Calculated properties

## LaBi₃O₄I₄ (space group Amm2, #38)
r2SCAN+rVV10 results
hole DOS mass mdh: 3.5 m_e
valence band effective density of states Nv at 300 K: 1.6e+20 cm⁻³
energy separation between the two highest valence bands: 0.13 eV